Calculated properties

1. gaseous SbMe(OiPr), name: isopropoxo(methyl)antimony: ωB97M-V//ωB97X-D3(BJ) (remark: not checked against measurements) EA_adiab 1.03 eV
2. gaseous ZrS, name: zirconium monosulfide: r2SCAN-D4//ωB97X-D3(BJ) (remark: not checked against measurements; a ground state's spin is unsure; this method's vertical and adiabatic electronic energies are in an impossible order, so at least one is poor) EA_adiab 1.30 eV
3. gaseous BH(NiPr2), name: (diisopropylamido)hydridoboron: ωB97M-V//ωB97X-D3(BJ) (remark: not checked against measurements) EA_adiab 0.04 eV
4. gaseous Pt(C2Me2)(CO)2, name: (2-butyne)dicarbonylplatinum: ωB97M-V//ωB97X-D3(BJ) (remark: not checked against measurements; more diffuse functions might bind the anion more; the ion is at best metastable) EA_adiab -0.02 eV, vertical photodetachment energy of the anion 0.06 eV
5. gaseous Y(NH2)(NMe2), name: amido(dimethylamido)yttrium: ωB97M-V//ωB97X-D3(BJ) (remark: not checked against measurements) EA_adiab 0.75 eV
6. gaseous IrCp(vtms)(CO), name: carbonyl(cyclopentadienyl)(vinyltrimethylsilane)iridium: ωB97M-V//ωB97X-D3(BJ) (remark: not checked against measurements; the ion is at best metastable; a dipole-bound anion wouldn't show in this basis) EA_adiab -0.10 eV
7. gaseous Hf(CF3)(NMe2)3, name: tris(dimethylamido)(trifluoromethyl)hafnium: r2SCAN-D4//ωB97X-D3(BJ) (remark: not checked against measurements; the ion is at best metastable; a dipole-bound anion wouldn't show in this basis) EA_adiab -0.12 eV
8. gaseous MnCp(CO)2(NCMe), name: (acetonitrile)dicarbonyl(cyclopentadienyl)manganese: B2GP-PLYP-D3(BJ)//ωB97X-D3(BJ) (remark: not checked against measurements; the double hybrid and the other functionals disagree; the ion may have a lower form; spin-contaminated) adiabatic electron affinity for forming the anion as weakly bound fragments -0.57 eV
9. gaseous Zr(SiH3)(NMe2)2, name: bis(dimethylamido)(silyl)zirconium: ωB97M-V//ωB97X-D3(BJ) (remark: not checked against measurements) EA_adiab 0.57 eV
10. gaseous Mn(CF3)(CO)5, name: pentacarbonyl(trifluoromethyl)manganese: ωB97M-V//ωB97X-D3(BJ) (remark: not checked against measurements) adiabatic electron affinity for forming the anion as weakly bound fragments 0.99 eV
11. gaseous ZrPh(OMe)2, name: dimethoxo(phenyl)zirconium: ωB97M-V//ωB97X-D3(BJ) (remark: not checked against measurements; a ground state's spin is unsure) EA_adiab 0.42 eV
12. gaseous CoCp(CO)(SMe2), name: carbonyl(cyclopentadienyl)(dimethyl sulfide)cobalt: ωB97M-V//ωB97X-D3(BJ) (remark: not checked against measurements; the double hybrid and the other functionals disagree; a ground state's spin is unsure; spin-contaminated) adiabatic electron affinity for forming the anion as weakly bound fragments 0.58 eV
13. gaseous CrO2(OH), name: hydroxodioxochromium: B2GP-PLYP-D3(BJ)//ωB97X-D3(BJ) (remark: not checked against measurements; the double hybrid and the other functionals disagree; spin-contaminated; this method's vertical and adiabatic electronic energies are in an impossible order, so at least one is poor) EA_adiab 3.88 eV
14. gaseous NiO2, name: nickel dioxide: r2SCAN-D4//ωB97X-D3(BJ) (remark: a ground state's spin is unsure; this method's vertical and adiabatic electronic energies are in an impossible order, so at least one is poor) EA_adiab 3.50 eV
15. gaseous CoCp(NCMe), name: (acetonitrile)(cyclopentadienyl)cobalt: PBE0-D3(BJ)//ωB97X-D3(BJ) (remark: not checked against measurements; a ground state's spin is unsure; the ion may have a lower form) EA_adiab 0.80 eV
16. gaseous Al(OH2), name: aquaaluminium: CCSD(T)//ωB97X-D3(BJ) (remark: not checked against measurements; a structure keeps a stray imaginary mode; the neutral has a lower form; this method's vertical and adiabatic electronic energies are in an impossible order, so at least one is poor) EA (adiabatic, to the rearranged anion) 2.84 eV
17. gaseous ZrCl4(NCMe), name: (acetonitrile)tetrachlorozirconium: ωB97M-V//ωB97X-D3(BJ) (remark: not checked against measurements; the ion may have a lower form) EA (adiabatic, to the rearranged anion) 1.42 eV
18. gaseous YH(OiPr), name: hydrido(isopropoxo)yttrium: ωB97M-V//ωB97X-D3(BJ) (remark: not checked against measurements) EA_adiab 0.79 eV
19. gaseous Ir(acac), name: (acetylacetonato)iridium: CCSD(T)//ωB97X-D3(BJ) (remark: not checked against measurements; a ground state's spin is unsure) EA_adiab 0.73 eV
20. gaseous Sb(tBu)Cl, name: (tert-butyl)chloroantimony: ωB97M-V//ωB97X-D3(BJ) (remark: not checked against measurements) EA_adiab 1.51 eV
21. gaseous Sn(allyl)Me3, name: (allyl)trimethyltin: CCSD(T)//ωB97X-D3(BJ) (remark: not checked against measurements; the ion is at best metastable) EA_adiab -0.48 eV, vertical photodetachment energy of the anion 0.71 eV
22. gaseous Mo(C2H4)(CO), name: carbonyl(ethylene)molybdenum: B2GP-PLYP-D3(BJ)//ωB97X-D3(BJ) (remark: not checked against measurements; a ground state's spin is unsure; this method's vertical and adiabatic electronic energies are in an impossible order, so at least one is poor) EA_adiab 1.12 eV, vertical photodetachment energy of the anion 0.95 eV
23. gaseous CrO3, name: chromium trioxide: B2GP-PLYP-D3(BJ)//ωB97X-D3(BJ) (remark: this method's mean absolute error is over its lab check's limit; the double hybrid and the other functionals disagree; spin-contaminated; this method's vertical and adiabatic electronic energies are in an impossible order, so at least one is poor) EA_adiab 1.84 eV
24. gaseous AsMe2(OiPr), name: isopropoxydimethylarsine: r2SCAN-D4//ωB97X-D3(BJ) (remark: not checked against measurements; the ion is at best metastable) EA_adiab -0.43 eV, vertical photodetachment energy of the anion 0.97 eV